Calculated properties

At the PET-MAD-S 1.6 (machine-learned potential) level, Sn<sub>2</sub>P (I4<sub>1</sub>/amd, tetragonal) shows an average volume per atom of 23.5 Å^3/atom.